When the (110) surface of MnNiAl2 [P4/mmm] (5.9 Å film) is calculated with PBE, the surface energy is 1.80 J m-2.

When the (10-10) surface of hexagonal FeTe [P63/mmc] (3.6 Å film) is calculated with LDA (remark: doubtful: it includes the strain energy of another functional's geometry), the surface energy is 1.00 J m-2.

We ran r2SCAN on the (111) facet of fluorite-type cobalt disilicide [Fm$\bar{3}$m] (slab thickness = 9.3 Å) and found that its surface energy is 1.74 J m-2.

When the (111) facet of tungsten (W) [Im$\bar{3}$m] (slab thickness = 7.3 Å) is calculated with PBEsol, the surface energy is 4.06 J m-2. When W (Im-3m) is measured, the mean surface energy is 2.8 J/m² (crystal-vapor).

We ran PBE on the (100) surface of RuRh5 [C2/m] (17.0 Å film) (remark: doubtful: it includes the strain energy of another functional's geometry) and found that its surface energy is 2.30 J m-2.

We ran PBE on the (010) facet of orthorhombic platinum silicide (slab thickness = 3.6 Å) and found that its surface energy is 1.08 J m-2.

We ran PBEsol on the (110) facet of FePt$_2$Ni [Pmmm] (slab thickness = 6.5 Å) and found that its surface energy is 2.03 J m-2.

When the (001) facet of rock-salt lithium bromide [Fm$\bar{3}$m] (slab thickness = 10.8 Å) is calculated with PET-OMat-S (machine-learned potential), the surface energy is 0.09 J m-2.

We ran PBE on the (100) facet of MgHg$_2$Te$_3$ [I$\bar{4}$m2] (slab thickness = 4.6 Å) (remark: doubtful: it includes the strain energy of another functional's geometry) and found that its surface energy is 0.13 J m-2.

When the (0001) facet of β-silicon nitride [P6$_3$/m] (slab thickness = 5.9 Å) is calculated with PBEsol (remark: doubtful: it includes the strain energy of another functional's geometry), the surface energy is 2.90 J m-2. As measured, Si3N4 (phase not stated) has a mean surface energy of 1.8 J/m² (clean powder surface).

When the (10$\bar{1}$0) facet of CoPd [P$\bar{3}$m1] (slab thickness = 9.1 Å) is calculated with r2SCAN (remark: doubtful: it includes the strain energy of another functional's geometry), the surface energy is 1.58 J m-2.

When the (11$\bar{2}$0) facet of KInS$_2$ [R$\bar{3}$m] (slab thickness = 7.9 Å) is calculated with PBEsol (remark: doubtful: it includes the strain energy of another functional's geometry), the surface energy is 0.31 J m-2.